First-principles data

(Dy, Ta) co-doped anatase TiO2 (1 Dy_Ti + 1 Ta_Ti in 16 f.u.), lowest-energy config. found, stress σ = 0, s.g. P1 by r²SCAN+rVV10 (remark: not checked against measurements; 4f levels left out) => share of O in the valence band edge 0.96, share of Ti in the conduction band edge 0.95
rock-salt MgO with 8 Zn for Mg in 16 formula units, one quasi-random cell, stress-free, space group P1 by r²SCAN+rVV10 (remark: not checked against measurements) => share of O in the valence band edge 0.67, share of Zn in the valence band edge 0.33, share of Zn in the conduction band edge 0.48, share of O in the conduction band edge 0.42, share of Mg in the conduction band edge 0.10